{"compound": "the aqueous cleavage of the Si-O bond of SiF-O at a corner of the cage Si4O6, whose other corners bear H (a cluster model of SiO2) by acid hydrolysis with H3O⁺", "system": "3 further explicit waters, etchant at 1 mol/L, associative path", "method": "r²SCAN-D4/SMD//B3LYP-D4", "remark": "this method missed its lab check; probably too high, as the hydronium must stay beside the bond", "Int3 adduct free energy vs. free reactants (25 °C) [kJ/mol]": 49.6, "ΔG(isolated reactants → Si–O cleavage TS4) at 25 °C [kJ/mol]": 50.7, "G(product complex) − G(separated reactants) at 25 °C [kJ/mol]": -41.3}
{"compound": "aqueous-phase Si–N bond breaking by HF in silicon nitride modeled by the Si(NH₂)F₂-NHSiH₃ cluster", "system": "associative pathway, 3 additional explicit waters, etchant concentration 1 mol/L", "method": "LC-ωPBE-D3(BJ)/SMD//B3LYP-D4", "remark": "this method missed its lab check", "Int3 adduct free energy vs. free reactants (25 °C) [kJ/mol]": -81.3, "ΔG(isolated reactants → Si–N cleavage TS4) at 25 °C [kJ/mol]": -46.9, "G(product complex) − G(separated reactants) at 25 °C [kJ/mol]": -70.6}
{"compound": "rupture of the Si–N linkage of SiF₃-N(SiH₃)₂, a molecular model of silicon nitride, by HF together with H₃PO₄ in aqueous medium", "system": "3 extra explicit H2O, [preassociated etchant] = 1 M, associative mechanism", "method": "ωB97M-V/C-PCM//B3LYP-D4", "remark": "this method missed its lab check", "Int3 adduct free energy vs. free reactants (25 °C) [kJ/mol]": -17.3, "ΔG(isolated reactants → Si–N cleavage TS4) at 25 °C [kJ/mol]": 3.8, "G(product complex) − G(separated reactants) at 25 °C [kJ/mol]": -28.7}
{"compound": "the aqueous cleavage of the Si-N bond of Si(NH2)F2-NHSiH3 (a cluster model of silicon nitride) by F⁻", "system": "3 further explicit waters, etchant at 1 mol/L, associative path", "method": "ωB97M-V/C-PCM//B3LYP-D4", "remark": "this method missed its lab check", "Int3 adduct free energy vs. free reactants (25 °C) [kJ/mol]": -18.9, "ΔG(TS4) vs. separated reactants (Si-F formation, 25 °C) [kJ/mol]": 20.9, "ΔG(INT4) vs. separated reactants (adduct, 25 °C) [kJ/mol]": -18.7, "ΔG for forming the fifth intermediate, an adduct, from the separate reactants at 25 °C [kJ/mol]": 7.4, "Gibbs energy of the sixth transition state relative to the separated reactants (H transfer, 25 °C) [kJ/mol]": 13.4, "ΔG(INT6) vs. separated reactants (adduct, 25 °C) [kJ/mol]": 9.1}
{"compound": "the aqueous cleavage of the Si-O bond of Si(OH)F2-OH by F⁻", "system": "3 further explicit waters, etchant at 1 mol/L, associative path", "method": "LC-ωPBE-D3(BJ)/SMD//B3LYP-D4", "remark": "this method missed its lab check", "Int3 adduct free energy vs. free reactants (25 °C) [kJ/mol]": 28.6, "ΔG(isolated reactants → Si–O cleavage TS4) at 25 °C [kJ/mol]": 33.3}
{"compound": "aqueous cleavage of the Sb-O bond of Sb(OH)2-OSb(OH)2 (a cluster model of the native oxide of a III-V compound of Sb) by F⁻", "system": "associative pathway, 3 additional explicit waters, etchant concentration 1 mol/L", "method": "ωB97M-V/C-PCM//B3LYP-D4", "remark": "this method missed its lab check", "Int3 adduct free energy vs. free reactants (25 °C) [kJ/mol]": 39.6, "G(product complex) − G(separated reactants) at 25 °C [kJ/mol]": 12.4}
{"compound": "aqueous cleavage of the Si-O bond of Si(CH(CH3)2)(OH)2-OSiH3 (a cluster model of a low-k film or a silane's monolayer) by HF with H3O⁺", "system": "3 extra explicit H2O, [preassociated etchant] = 1 M, associative mechanism", "method": "PBE0-D3(BJ)/SMD//B3LYP-D4", "remark": "this method missed its lab check", "Int3 adduct free energy vs. free reactants (25 °C) [kJ/mol]": 50.8, "G(product complex) − G(separated reactants) at 25 °C [kJ/mol]": 8.8}
{"compound": "Ge–O bond cleavage by aqueous F⁻ in Ge(OH)₂F-OSiH₃ (a cluster model of SiGe oxide)", "system": "associative pathway, 3 additional explicit waters, etchant concentration 1 mol/L", "method": "LC-ωPBE-D3(BJ)/SMD//B3LYP-D4", "remark": "this method missed its lab check", "Int3 adduct free energy vs. free reactants (25 °C) [kJ/mol]": 28.0, "ΔG(isolated reactants → Ge–O cleavage TS4) at 25 °C [kJ/mol]": 33.2, "G(product complex) − G(separated reactants) at 25 °C [kJ/mol]": -2.3}
{"compound": "aqueous cleavage of the Hf-N bond of Hf(NH2)3-NHHf(NH2)3 (a cluster model of a nitrogen-rich nitride of Hf) by H3PO4", "system": "3 additional explicit water molecules, 1 M etchant, pathway in which the metal first binds the incoming group", "method": "ωB97M-V/C-PCM//B3LYP-D4", "remark": "this method missed its lab check; includes the metal's uptake of water; the metal may hold too few waters; forms with a further bridge, which can be much lower, were left out", "relative Gibbs energy of IM3 (bond unbroken, new non-aqua ligand on the metal center, separated reactants = 0, 25 °C) [kJ/mol]": -579.2, "Gibbs free energy of the fourth transition state (H transfer) relative to the separated reactants at 25 °C [kJ/mol]": -550.6, "Gibbs energy of the fourth intermediate relative to the separated reactants (with the bond whole and a new group other than water on the metal, 25 °C) [kJ/mol]": -566.1, "Gibbs energy change from the separated reactants to the fifth transition state (Hf–N bond rupture) at 25 °C [kJ/mol]": -510.2, "G(product complex) − G(separated reactants) at 25 °C [kJ/mol]": -508.7}
{"compound": "aqueous-phase Si–N bond breaking by H₃PO₄ in silicon nitride modeled by the Si(NH₂)₂F-NHSiH₃ cluster", "system": "associative pathway, 3 additional explicit waters, etchant concentration 1 mol/L", "method": "DLPNO-CCSD(T)/CBS//B3LYP-D4 plus ωB97M-V/SMD solvation", "remark": "this method missed its lab check", "Int3 adduct free energy vs. free reactants (25 °C) [kJ/mol]": -43.8, "G(TS4) − G(separated reactants) at 25 °C (TS4 involving 3 H transfers) [kJ/mol]": -34.1, "ΔG(INT4) vs. separated reactants (adduct, 25 °C) [kJ/mol]": -86.8, "Gibbs energy change from the separated reactants to the fifth transition state (Si–N bond rupture) at 25 °C [kJ/mol]": -60.6, "G(product complex) − G(separated reactants) at 25 °C [kJ/mol]": -85.8}
{"compound": "the aqueous cleavage of the Si-O bond of Si(OSiH3)2(OH)-OSiH3 (a cluster model of SiO2) by NH2O⁻", "system": "3 further explicit waters, etchant at 1 mol/L, associative path", "method": "LC-ωPBE-D3(BJ)/SMD//B3LYP-D4", "remark": "this method missed its lab check", "Int3 adduct free energy vs. free reactants (25 °C) [kJ/mol]": -5.2, "ΔG(isolated reactants → Si–O cleavage TS4) at 25 °C [kJ/mol]": 33.1, "G(product complex) − G(separated reactants) at 25 °C [kJ/mol]": -10.5}
{"compound": "rupture of the Si–N linkage of Si(NHSiH₃)₂(OH)-NHSiH₃, a molecular model of silicon nitride, by HF together with H₃PO₄ in aqueous medium", "system": "3 extra explicit H2O, [preassociated etchant] = 1 M, associative mechanism", "method": "ωB97M-V/C-PCM//B3LYP-D4", "remark": "this method missed its lab check", "Int3 adduct free energy vs. free reactants (25 °C) [kJ/mol]": -26.5, "ΔG(INT4) vs. separated reactants (adduct, 25 °C) [kJ/mol]": -16.7, "ΔG(isolated reactants → Si–O cleavage TS4) at 25 °C [kJ/mol]": 36.1, "ΔG for forming the fifth intermediate, an adduct, from the separate reactants at 25 °C [kJ/mol]": 4.7, "ΔG(INT6) vs. separated reactants (adduct, 25 °C) [kJ/mol]": 0.7, "Gibbs energy change from the separated reactants to the fifth transition state (Si–N bond rupture) at 25 °C [kJ/mol]": 11.0}